First-principles data

Compound	Symmetry	Case	Method	Remark	Result
wurtzite ZnO	P63mc	N on O's site next to interstitial H, charge +1, spin 1/2, about Cs symmetry, nucleus: Zn with 3 O at 1.96 to 1.98 Å and 1 N at 1.98 Å, 1.98 Å from the atom with the most spin, mean of 2 alike	PBEsol on HSE06 geometries	the isotropic part lacks core polarization	a_iso(⁶⁷Zn) -16.3 MHz; ⁶⁷Zn dipolar hyperfine coupling T (A∥ = a_iso + 2T) -2.77 MHz
CH2CNC* fragmentation step giving CH2C* + CN* on a CoSi(100) slab with an Co/Si mixed termination	-	-	r²SCAN+rVV10//rev-vdW-DF2	the same calculation in rev-vdW-DF2 missed its lab check; the slab's lower magnetic state isn't used	activation energy (E_a) relative to the adsorbed reactant state 1.13 eV
H_i in amorphous InGaZnO4 generated with a cooling rate of 270 K/ps	-	168-atom model no. 4	DFT-r2SCAN	a learned potential made the glass; not checked against measurements	arithmetic mean of the energies at all O sites, relative to the lowest-energy form found, at charge +1 0.96 eV; root-mean-square deviation of the site energy from its mean over all O sites, q = +1 0.43 eV
polar o-ZrO2 with 6.25% of the cations replaced by Dy and 1.56% of the O sites left vacant as compensation	-	fully relaxed, one Zr30Dy2O63 SQS, uniform shift-across (SA) switching path through Pbcm, O passing through the cation planes	r²SCAN+rVV10	this method missed its lab check; real films switch at far lower fields	ideal coercive field from the steepest point of the switching energy profile, forward 15.2 MV/cm; E_c,int from the path's maximum slope, backward direction 13.9 MV/cm
the reaction MoCp2* + H* → Mo(Cp)* + CpH* on Si-terminated tetragonal MoSi2(112)	-	-	optB88-vdW//rev-vdW-DF2	this method puts whole depositions too far uphill	ΔE_rxn (species adsorbed separately) -2.06 eV
a free-standing (100) film of 6 cation layers cut from non-polar orthorhombic (Pbcn) HfO2	-	indexed on a 4.9 × 5.7 × 5.2 Å cell, with 1 × (O replaced by NH) on each face per 30 Å² cell	one-shot HSE06 on r²SCAN+rVV10 orbitals and geometries	not checked against measurements; sensitive to the arrangement of H; the k-mesh can miss a band edge	average ionization potential of the two surfaces 6.82 eV; electron affinity E_vac − E_C (avg. of both sides) 1.55 eV; theoretical E_gap (counting any surface states) 5.27 eV
Si(100)-2×1 surface saturated with H–Si–Si–NH2 dimers, all oriented the same way within a row	-	Cl atom (no bond to the surface; accepting 2 H bonds from N) of reacted HCl (split into Cl (with no bond to the surface) and H (on N)), adsorbed at an areal density of 0.85/nm²	r²SCAN ΔSCF on r²SCAN+rVV10 geometries	other products may be lower	Cl 2p3/2 core-electron binding energy (CEBE) from the adsorbate-free substrate's vacuum level on a scale anchored to one measured line 201.19 eV
TiSi2	Cmcm	interstitial P	DFT-r2SCAN	not checked against measurements; a host atom left its site as it relaxed	E_f − E_f,min for P sites, Ti-rich limit bounded by zero native defect formation energy 5.90 eV; E_f − E_f,min for P sites, Si-rich limit bounded by zero native defect formation energy 4.69 eV; E_f − E_f,min for P sites at mid-range chemical potentials 5.29 eV
HZO (HfZrO4)	Pc	Cu_Hf, polar orthorhombic phase, Hf and Zr in alternate (001) planes, charge -1, spin 1, about C1 symmetry, nucleus: O with 2 Zr at 2.07 to 2.17 Å and 1 Hf at 2.15 Å, 2.44 Å from the atom with the most spin	DFT-HSE06	-	atomic p spin population ρ_p (PAW sphere) 0.037 electrons
aqueous oxidation of the Si-Si bond of Si(GeH3)(SiH3)(OH)-SiH3 (a cluster model of SiGe) by HO2⁻	-	3 extra explicit H2O, [etchant] = 1 M, multistep oxidation pathway	ωB97M-V/SMD//B3LYP-D4	this method missed its lab check	overall free-energy barrier ΔG‡ (25 °C, largest climb from the reactants or any earlier minimum) 32.9 kJ mol⁻¹; log10 of the reaction rate per bond in 1/s from the Eyring equation at 25 °C with 1 M etchant 7.0; per-bond log_10(k_TST/L mol⁻¹ s⁻¹) at 25 °C in the dilute limit 9.8
amorphous ternary oxide containing gallium and zinc in a mole ratio of 1 to 1	-	O atom (bonded to 1 Ga and 2 Zn at 1.80 to 1.93 Å), pristine structure from quench run 2	r²SCAN with semicore states	such values missed their lab check; a learned potential made the glass	NQCC C_Q for ¹⁷O 5.35 MHz
InGaZnO4 (R3m) with Nb on 11.1% of the Ga sites (1.4×10²¹ cm⁻³)	-	crystal with Ga and Zn in separate layers, periodic array of neutral dopants, at the undoped r2SCAN lattice, site symmetry m, no spin-orbit coupling	LAK on r²SCAN geometries	the same calculation in HSE06 missed its lab check; another form is close in energy, and other methods may prefer it	theoretical change in the gap between the host-like VBM and CBM on doping 0.125 eV